DFT results

We ran ωB97M-V//r2SCAN+rVV10 on EtSH adsorbed on fluorinated bixbyite In2O3(111), with 3.4 bridging F per nm² (molecular adsorption, coverage 0.56 nm⁻²) (remark: not checked against measurements) and found that its adsorption energy, defined as E(adsorbate/surface) − E(surface) − E(free adsorbate) is -1.11 eV.
We ran RPBE-D3//r2SCAN+rVV10 on Te(tBu)2 adsorbed on α-cristobalite SiO2(101) with 4.9 single silanols per nm² (molecular adsorption, coverage 0.61 nm⁻²) (remark: the same calculation in r2SCAN+rVV10 missed its lab check) and found that its adsorption energy, defined as E(adsorbate/surface) − E(surface) − E(free adsorbate) is -0.78 eV.
When CH₃ adsorption on Si(100)-2×1 with a single Cl on each atom of every dimer (molecular adsorption, coverage 0.85 nm⁻²) is calculated with r2SCAN+rVV10 (remark: not checked against measurements; a bond of the surface opens), the adsorption energy, defined as E(adsorbate/surface) − E(surface) − E(free adsorbate) is -0.77 eV.
When CpH adsorbed on hydroxylated α-Al2O3(0001), with 15.3 bridging OH per nm² (coverage 0.73 per nm², intact) is calculated with rev-vdW-DF2//r2SCAN+rVV10 (remark: not checked against measurements), the adsorption energy, defined as E(adsorbate/surface) − E(surface) − E(free adsorbate) is -0.47 eV.
When adsorbed methanol on the bare (0001) surface of titanium (molecular adsorption, coverage 0.84 nm⁻²) is calculated with r2SCAN+rVV10 (remark: this method missed its lab check; the slab's magnetism is unchecked; the slab's magnetism is probably much exaggerated; at best metastable, as a reacted form is lower in r2SCAN+rVV10), the adsorption energy, defined as E(adsorbate/surface) − E(surface) − E(free adsorbate) is -0.83 eV.
When GaMe3 adsorbed on bare wurtzite ZnO(10-10) (molecular adsorption, coverage 0.75 nm⁻²) is calculated with ωB97M-V//r2SCAN+rVV10 (remark: not checked against measurements; partly dissociated, with a bond stretched by over 18%), the adsorption energy, defined as E(adsorbate/surface) − E(surface) − E(free adsorbate) is -1.75 eV.
When adsorbed CH₂CHCHCCH₂ on Mo(111) is calculated with optB88-vdW//rev-vdW-DF2 (remark: the same calculation in rev-vdW-DF2 missed its lab check), the energy of adsorption (negative = exothermic) is -3.50 eV and the formation energy relative to CH₄(g) and H₂(g) is 3.60 eV.
We ran r2SCAN+rVV10//rev-vdW-DF2 on (CH3)2NNH2 adsorbed on Ir(111) precovered with 11.6 F per nm² (1.03 nm² cell) (remark: the same calculation in rev-vdW-DF2 missed its lab check on clean surfaces) and found that its energy of adsorption (negative = exothermic) is -4.48 eV and its change in adsorption energy relative to the clean surface (positive = weaker binding) is -2.29 eV.